First-principles data

Mo2WO9 (space group Cmmm) by DFT (PBE) -> cell volume per atom 15.2 Å³ per atom
TiMo (space group Cmmm) by DFT (PBEsol) -> cell volume per atom 15.4 Å³ per atom